Crystal & Symmetry & Method & Result \\
\hline
trigonal GaAlN2 & No. 156 & PBE0 & theoretical energy gap 4.67 eV \\
NiZnSSe & Cm & DFT-LDA & magnetic moment per atom 0.00 μB/atom \\